Simulation summary

[r2SCAN] monoclinic HfO2 (P21/c), interstitial H next to interstitial N, net spin 1 μB at charge +1 and 0 μB at charge 0, in a metastable form at charge 0 (remark: one charge is never the lowest (negative U); such values missed their lab check): emission width at 0 K (electron capture at charge +1) = 0.58 eV